- AlCu₄ (space group I4/m): r2SCAN mean Bader charge (Cu) -0.41 e, mean Bader charge (Al) 1.65 e
- HfP₂O₇ (hafnium diphosphate) (space group Pa3̄): r2SCAN mean Bader charge (Hf) 2.89 e, mean Bader charge (P) 3.95 e, mean Bader charge (O) -1.54 e
- PbAgOBr (space group P4/nmm): r2SCAN+rVV10 mean Bader charge (Ag) 0.50 e, mean Bader charge (Pb) 1.24 e, mean Bader charge (O) -1.22 e, mean Bader charge (Br) -0.52 e
- AlNi₂O₄ (space group Imma): r2SCAN+U mean Bader charge (Ni) 1.37 e, mean Bader charge (Al) 2.59 e, mean Bader charge (O) -1.33 e
- CuNiScY (space group Amm2): r2SCAN mean Bader charge (Y) 1.49 e, mean Bader charge (Sc) 1.46 e, mean Bader charge (Ni) -1.53 e, mean Bader charge (Cu) -1.42 e
- Fe₅SrAs₃ (space group Cmcm): r2SCAN mean Bader charge (Sr) 1.40 e, mean Bader charge (Fe) 0.38 e, mean Bader charge (As) -1.10 e
- Ga₅Pd₄Y₂ (space group Fmmm): r2SCAN mean Bader charge (Y) 1.76 e, mean Bader charge (Pd) -0.92 e, mean Bader charge (Ga) 0.03 e
- VTiBr₆ (space group P3̄1m): r2SCAN+U+rVV10 mean Bader charge (Ti) 1.93 e, mean Bader charge (V) 1.40 e, mean Bader charge (Br) -0.55 e
- Cu₃TeS₂ (space group C2/m): r2SCAN mean Bader charge (Cu) 0.48 e, mean Bader charge (Te) 0.08 e, mean Bader charge (S) -0.75 e
- Zr₂Hf₃Mg₂ (space group Cmmm): r2SCAN mean Bader charge (Mg) 0.32 e, mean Bader charge (Hf) 0.01 e, mean Bader charge (Zr) -0.34 e
- Ga₂AgPd₈ (space group C2/m): r2SCAN mean Bader charge (Pd) -0.19 e, mean Bader charge (Ag) 0.13 e, mean Bader charge (Ga) 0.70 e
- Y₂LaRb₃S₆ (space group C2/m): r2SCAN+rVV10 mean Bader charge (Rb) 0.80 e, mean Bader charge (La) 1.92 e, mean Bader charge (Y) 2.04 e, mean Bader charge (S) -1.40 e
- Y10Au3As8O10 (space group I4): r2SCAN mean Bader charge (Y) 2.13 e, mean Bader charge (Au) -0.58 e, mean Bader charge (As) -0.64 e, mean Bader charge (O) -1.45 e
- Ir₄YSr (space group F4̄3m): r2SCAN mean Bader charge (Sr) 1.29 e, mean Bader charge (Y) 1.79 e, mean Bader charge (Ir) -0.77 e
- Co₂ScBC (space group Cmcm): r2SCAN mean Bader charge (Sc) 1.73 e, mean Bader charge (Co) 0.06 e, mean Bader charge (B) -0.53 e, mean Bader charge (C) -1.32 e
- gibbsite alumina trihydrate (space group P2₁/c): r2SCAN+rVV10 mean Bader charge (Al) 2.60 e, mean Bader charge (O) -1.47 e, mean Bader charge (H) 0.61 e
- InAu₄Sr₃ (space group Immm): r2SCAN mean Bader charge (Sr) 1.43 e, mean Bader charge (Au) -1.11 e, mean Bader charge (In) 0.18 e
- CaAgScTe3 (space group C2/m): r2SCAN+rVV10 mean Bader charge (Ag) 0.09 e, mean Bader charge (Ca) 1.49 e, mean Bader charge (Sc) 1.70 e, mean Bader charge (Te) -1.09 e
- YScCTe (space group P-3m1): r2SCAN mean Bader charge (Y) 1.79 e, mean Bader charge (Sc) 1.72 e, mean Bader charge (C) -2.25 e, mean Bader charge (Te) -1.25 e
- orthorhombic TiGdO₃: r2SCAN+U mean Bader charge (Gd) 2.13 e, mean Bader charge (Ti) 2.04 e, mean Bader charge (O) -1.39 e
- C₁₉H₁₆AuClN₂ (space group Cc): r2SCAN+rVV10 mean Bader charge (N) -1.31 e, mean Bader charge (H) 0.07 e, mean Bader charge (Au) 0.22 e, mean Bader charge (C) 0.10 e, mean Bader charge (Cl) -0.60 e
- IrNi₄Ca₂Sb₃ (space group P4̄m2): r2SCAN mean Bader charge (Ca) 1.42 e, mean Bader charge (Ni) -0.29 e, mean Bader charge (Ir) -0.88 e, mean Bader charge (Sb) -0.27 e
- C₂₁H₁₇N (space group P1̄): r2SCAN+rVV10 mean Bader charge (C) 0.03 e, mean Bader charge (H) 0.04 e, mean Bader charge (N) -1.28 e
- Al₂Pd₈V (space group C2/m): r2SCAN mean Bader charge (V) 1.27 e, mean Bader charge (Pd) -0.64 e, mean Bader charge (Al) 1.93 e
- Ti5Fe6Al (space group Immm): r2SCAN mean Bader charge (Ti) 1.30 e, mean Bader charge (Fe) -1.36 e, mean Bader charge (Al) 1.67 e
- Ir₄Ce₂LiSi₃ (space group P4̄m2): r2SCAN mean Bader charge (Li) 0.84 e, mean Bader charge (Ce) 1.62 e, mean Bader charge (Ir) -1.68 e, mean Bader charge (Si) 0.89 e
- IrNbP (space group Pnma): r2SCAN mean Bader charge (Nb) 1.32 e, mean Bader charge (Ir) -0.74 e, mean Bader charge (P) -0.59 e
- InLaNa₂I₆ (space group R3): r2SCAN+rVV10 mean Bader charge (Na) 0.87 e, mean Bader charge (La) 1.89 e, mean Bader charge (In) 0.67 e, mean Bader charge (I) -0.72 e
- Cu₈SrP₄ (space group I4/m): r2SCAN mean Bader charge (Sr) 1.50 e, mean Bader charge (Cu) 0.23 e, mean Bader charge (P) -0.84 e
- GdLiP₂S₆ (space group P1̄): r2SCAN mean Bader charge (Li) 0.91 e, mean Bader charge (Gd) 1.97 e, mean Bader charge (P) 1.37 e, mean Bader charge (S) -0.94 e
- BaRhF₆ (barium hexafluoridorhodate(IV)) (space group R3̄): r2SCAN mean Bader charge (Ba) 1.79 e, mean Bader charge (Rh) 2.02 e, mean Bader charge (F) -0.63 e
- Sc2VRu5Si2 (space group P4/mbm): r2SCAN mean Bader charge (Sc) 1.63 e, mean Bader charge (V) 1.11 e, mean Bader charge (Ru) -1.13 e, mean Bader charge (Si) 0.64 e